Calculated properties

Compound, Space group, Theory, Remark, Mixing energy relative to CaF₂ and MgF₂ in the Fm3̄m structure [meV/atom]
Ca3MgF8, Pm-3m, rSCAN, doubtful: it includes the strain energy of another functional's geometry, 31.33
CaF₈Mg₃, "Pm3̄m, no. 221", DFT (LDA), doubtful: it includes the strain energy of another functional's geometry, 35.44